crystal; space group; functional; states at the Fermi level [per eV per atom]
tetragonal Ta3Mo2Pt; P4/mmm; r²SCAN; 0.58